## orthorhombic AgCu2AuSn2 (Cmcm), (010) surface, 18.9 Å film
hybrid DFT (HSE06) results
DOS within ~0.2 eV of E_F: 0.273 states/eV per atom

## Heusler ZrNi2In (Fm-3m), (110) surface, 8.8 Å film
MS-PBEl results
remark: doubtful: it includes the strain energy of another functional's geometry
surface formation energy: 1.57 J/m2

## tetragonal Cs2OsCl5Br (I4mm)
SevenNet-l3i5 (machine-learned potential) results
G_VRH: 3.59 GPa
modulus of elasticity (Hill average): 9.48 GPa
elastic constant C11: 14.85 GPa
elastic constant C12: 5.18 GPa
elastic constant C13: 6.97 GPa
elastic constant C33: 10.80 GPa

## HfNb2V3N6 (P3m1)
mBEEF results
DOS within ~0.4 eV of E_F: 0.353 states/eV per atom

## rhombohedral Ba2GaAl (R3m), neutral Ga vacancy, 28-atom cell, from the pure elements
DFT (PBEsol) results
energy of formation: 2.12 eV

## triclinic BiO2 (P-1), Sc at the Bi position (6-fold site), 1 in 12
DFT (PBEsol) results
substitution energy: -3.77 eV

## Cs2KMoCl6 (Fm-3m)
hybrid DFT (HSE06) results
calculated density: 3.135 g/cm^3
mean distance to the closest neighbouring atom: 2.789 angstrom
lattice constant a: 10.91 angstrom
average nearest-neighbor distance for chlorine atoms: 2.449 angstrom

## orthorhombic Rb2ZnGe (Cmcm), (010) surface, 11.8 Å film
PET-OMAD-S+D3(BJ) (machine-learned potential) results
surface formation energy: 0.64 J/m2